First-principles data

RPBE predicts that V_Si at the Hf/Si-terminated C49 HfSi₂(001) surface (ideal cut) (remark: not checked against measurements; this ideal face wouldn't be stable in equilibrium) has an E_f,eff (300 °C, stoichiometric bulk reference) of 0.91 eV. RPBE gives a vacancy on the Al sublattice (VAl) in Ni-Al compound Ni₅Al₃ (Cmmm) (with the a axis shorter than b) (remark: the same calculation in r2SCAN missed its lab check on diffusion in compounds) an E_f,eff (300 °C, stoichiometric composition) of 1.33 eV. DFT-PBEsol gives the Si adatom on Si-terminated ThSi2-type LaSi2(101) (top atoms shifted to the lowest form found in the cut's own cell) (remark: not checked against measurements) an E_f,eff (300 °C, stoichiometric bulk reference) of 0.29 eV. DFT-r2SCAN predicts that the Si adatom on Ni/Si-terminated fluorite NiSi2(110) (ideal cut) (remark: not checked against measurements; which defect holds an off-stoichiometry is unsure; this ideal face wouldn't be stable in equilibrium) has an E_f,eff (300 °C, stoichiometric bulk reference) of -0.23 eV. DFT-PBEsol predicts that V_Al-V_La divacancy in Al-La compound Al₂La (Fd3̄m) (remark: the same calculation in r2SCAN missed its lab check on diffusion in compounds) has an E_f,eff (300 °C, stoichiometric composition) of 2.71 eV. DFT-PBEsol predicts that the V adatom on the Si-terminated C40 VSi₂(101̄2) surface (ideal cut, lowest-energy termination) (remark: not checked against measurements; uses lower magnetic states in which it wasn't relaxed; this ideal face wouldn't be stable in equilibrium) has an E_f,eff (300 °C, stoichiometric bulk reference) of 1.33 eV. RPBE gives interstitial Si in ZrSi (Cmcm) (remark: not checked against measurements) an E_f,eff (300 °C, stoichiometric composition) of 4.35 eV. DFT-PBEsol gives a surface Al vacancy on Al-terminated ScAl(100) (CsCl structure) (ideal cut, lowest-energy termination) (remark: not checked against measurements) an E_f,eff (300 °C, stoichiometric bulk reference) of 0.61 eV. DFT-r2SCAN gives Si on Mo's site paired with one Mo vacancy in Mo3Si (Pm-3n) (remark: this method missed its lab check on diffusion in compounds) an E_f,eff (300 °C, stoichiometric composition) of 3.78 eV. RPBE gives V_Ta at the Si/Ta-terminated C40 TaSi₂(112̄0) surface (ideal cut, lowest-energy termination) (remark: not checked against measurements; a lower form of the defect may exist; this ideal face wouldn't be stable in equilibrium) an E_f,eff (300 °C, stoichiometric bulk reference) of 0.09 eV. DFT-PBEsol gives the Ti adatom on Al/Ti-terminated L10 TiAl(101) (ideal cut) (remark: not checked against measurements; uses lower magnetic states in which it wasn't relaxed) an E_f,eff (300 °C, stoichiometric bulk reference) of 1.22 eV. DFT-r2SCAN predicts that the Al vacancy on Al-terminated CsCl-type NiAl(111) (ideal cut, lowest-energy termination) (remark: not checked against measurements; this ideal face wouldn't be stable in equilibrium) has an E_f,eff (300 °C, stoichiometric bulk reference) of 0.49 eV. RPBE gives an Al interstitial (Alᵢ) in Al₃Zr (zirconium trialuminide) (Pm3̄m) (remark: not checked against measurements) an E_f,eff (300 °C, stoichiometric composition) of 3.21 eV. DFT-r2SCAN gives the Ta adatom on the Si/Ta-terminated (101) surface of CuAl₂-type Ta₂Si (ideal cut, lowest-energy termination) (remark: not checked against measurements; its lowest form is Ta on Si's site plus Si adatom; this ideal face wouldn't be stable in equilibrium) an E_f,eff (300 °C, stoichiometric bulk reference) of 0.31 eV. RPBE gives a vacancy on the Si sublattice (VSi) in Hf₂Si (dihafnium silicide) (I4/mcm) (remark: the same calculation in r2SCAN missed its lab check on diffusion in compounds) an E_f,eff (300 °C, stoichiometric composition) of 2.45 eV. DFT-PBEsol predicts that the Hf adatom on the Al/Hf-terminated (001) surface of CrB-type HfAl (ideal cut) (remark: not checked against measurements; its lowest form is Hf on Al's site plus Al adatom; this ideal face wouldn't be stable in equilibrium) has an E_f,eff (300 °C, stoichiometric bulk reference) of 0.09 eV. RPBE gives the Si surface vacancy on MnP-structured NiSi(010) with mixed Ni–Si termination (ideal cut) (remark: not checked against measurements; its lowest form is 2 × Si vacancy plus Si on Ni's site plus Ni adatom; a lower form of the defect may exist; this ideal face wouldn't be stable in equilibrium) an E_f,eff (300 °C, stoichiometric bulk reference) of 0.54 eV. DFT-PBEsol gives Ni_Al–V_Al defect complex in Al-Ni compound Al₃Ni (Pnma) (remark: the same calculation in r2SCAN missed its lab check on diffusion in compounds; its lowest form is Ni vacancy plus 2 × Ni on Al's site) an E_f,eff (300 °C, stoichiometric composition) of 2.34 eV. DFT-r2SCAN predicts that the Al adatom on Al-terminated D513 Ni2Al3(0001) (ideal cut, lowest-energy termination) (remark: not checked against measurements; uses lower magnetic states in which it wasn't relaxed; this ideal face wouldn't be stable in equilibrium) has an E_f,eff (300 °C, stoichiometric bulk reference) of -0.09 eV. DFT-PBEsol predicts that Al vacancy in Al8Mo3 (C2/m) (cell with β = 101°) (remark: the same calculation in r2SCAN missed its lab check on diffusion in compounds) has an E_f,eff (300 °C, stoichiometric composition) of 2.11 eV. DFT-PBEsol gives the Al vacancy on Al/Zr-terminated L12 Zr3Al(110) (ideal cut, lowest-energy termination) (remark: not checked against measurements; this ideal face wouldn't be stable in equilibrium) an E_f,eff (300 °C, stoichiometric bulk reference) of 0.08 eV. DFT-r2SCAN predicts that the aluminum vacancy on the aluminum-terminated (111) face of C15-type Al₂Sc (ideal cut, lowest-energy termination) (remark: not checked against measurements) has an E_f,eff (300 °C, stoichiometric bulk reference) of 0.99 eV. DFT-PBEsol predicts that a vacancy on the Al sublattice (VAl) in Al-Ca compound Al₄Ca (I4/mmm) (remark: the same calculation in r2SCAN missed its lab check on diffusion in compounds) has an E_f,eff (300 °C, stoichiometric composition) of 0.50 eV. RPBE predicts that Pt vacancy in Pt2Al3 (P-3m1) (remark: the same calculation in r2SCAN missed its lab check on diffusion in compounds) has an E_f,eff (300 °C, stoichiometric composition) of 1.40 eV. DFT-r2SCAN predicts that a single Al adatom on the mixed Al/Sc-terminated (111) surface of L1_2-Al₃Sc (ideal cut) (remark: not checked against measurements) has an E_f,eff (300 °C, stoichiometric bulk reference) of 0.31 eV. RPBE predicts that V_Ti at the Si/Ti-terminated C49 TiSi₂(001) surface (ideal cut) (remark: not checked against measurements; a lower form of the defect may exist; may not be converged with the cell's size; uses lower magnetic states in which it wasn't relaxed; this ideal face wouldn't be stable in equilibrium) has an E_f,eff (300 °C, stoichiometric bulk reference) of 0.53 eV. DFT-r2SCAN predicts that Si vacancy in ZrSi2 (Cmcm) (remark: this method missed its lab check on diffusion in compounds) has an E_f,eff (300 °C, stoichiometric composition) of 1.10 eV. DFT-PBEsol gives Si_Ru–V_Ru defect complex in RuSi (ruthenium monosilicide) (Pm3̄m) (remark: the same calculation in r2SCAN missed its lab check on diffusion in compounds; may depend on the cell's size) an E_f,eff (300 °C, stoichiometric composition) of 3.71 eV. DFT-PBEsol gives a vacancy on the Au sublattice (VAu) in Au-Al compound AuAl (P2₁/m) (cell with β = 92°) (remark: the same calculation in r2SCAN missed its lab check on diffusion in compounds) an E_f,eff (300 °C, stoichiometric composition) of 0.91 eV. DFT-PBEsol predicts that V_Pt-V_Al divacancy in Pt-Al compound PtAl (P2₁3) (remark: the same calculation in r2SCAN missed its lab check on diffusion in compounds) has an E_f,eff (300 °C, stoichiometric composition) of 3.08 eV. DFT-r2SCAN gives the Cu vacancy on Al/Cu-terminated C2/m CuAl(001) (ideal cut, lowest-energy termination, cell with β = 125°) (remark: not checked against measurements) an E_f,eff (300 °C, stoichiometric bulk reference) of 0.21 eV. DFT-r2SCAN gives a vacancy on the Li sublattice (VLi) in Al-Li compound Al₃Li (Pm3̄m) (remark: this method missed its lab check on diffusion in compounds) an E_f,eff (300 °C, stoichiometric composition) of 0.62 eV.